We ran r2SCAN on zinc replacing gallium at the arsenic core of the Lomer edge dislocation in GaAs [F-43m, #216] (Burgers vector 1/2⟨110⟩, line along ⟨110⟩, glide plane (001), core structure: 5/7 ring, one defect per 16.0 Å of line) (remark: the crystal between the cell's cores is strongly sheared) and found that its distance between zinc and its closest atom in the bulk, charge -1 is 2.43 Å and its Löwdin charge of Zn in the bulk, charge state -1 is 1.26 e.